Computed values

Task: estimate the r2SCAN result for Mg₃PdZn₂ (#65).
Answer: absorption of a small sphere in water (400 to 700 nm) 11 μm²/μm³ and absorption of a small sphere in water (700 to 1350 nm) 2.1 μm²/μm³

Q: What does r2SCAN give for neodymium oxyselenide (#164)?
A: The distance to the next valence band is 0.00 eV.

Task: estimate the r²SCAN+rVV10 result for Cs2KPaS4 (P2/m).
Answer: field gradient Vzz (K) -2.01 ×10²¹ V/m², field gradient's asymmetry (K) 0.85, quadrupole coupling size (K) 2.94 MHz, highest NQR line (K) 1.64 MHz, field gradient Vzz (Pa) 31.1 ×10²¹ V/m² and field gradient's asymmetry (Pa) 0.86

Task: estimate the r2SCAN result for VNiRh₂ (#166).
Answer: mean Bader charge (V) 1.26 e, mean Bader charge (Ni) -0.16 e and mean Bader charge (Rh) -0.55 e

Task: estimate the r²SCAN+rVV10 result for BiSbAs₂ (#6).
Answer: nearest neighbours (Sb–As) 2.70 Å and nearest neighbours (Bi–As) 2.81 Å

Q: What does r2SCAN give for Ag₄AuZn₁₀ (#12)?
A: The absorption of a small sphere in water (400 to 700 nm) is 14 μm²/μm³ and the absorption of a small sphere in water (700 to 1350 nm) is 1.6 μm²/μm³.

Task: estimate the r2SCAN result for Sc₄MgAgIn₂ (#166).
Answer: field gradient Vzz (In) 0.09 ×10²¹ V/m², field gradient's asymmetry (In) 0.00, quadrupole coupling size (In) 1.71 MHz and highest NQR line (In) 0.284 MHz

Q: What does r2SCAN give for BaSr₂Au₂ (#127)?
A: The interband ε2 (3 eV) is 6.7 and the interband ε2 (5 eV) is 4.7.

Q: What does r2SCAN give for VGe (#63)?
A: The volume is 15 Å³ per atom.

Q: What does r2SCAN give for GdPb₃ (#221)?
A: The mean interband ε2 from 800 to 2500 nm is 47.

Task: estimate the r2SCAN result for BaMg₂Pt₃ (#191).
Answer: calculated band gap with spin-orbit coupling 0.00 eV

Task: estimate the r2SCAN result for SrCr2As2 (I4/mmm).
Answer: elastic constant (C11) 103 GPa, elastic constant (C12) 34.4 GPa, elastic constant (C13) 43.1 GPa, elastic constant (C33) 79.0 GPa, elastic constant (C44) 31.1 GPa and elastic constant (C66) 33.1 GPa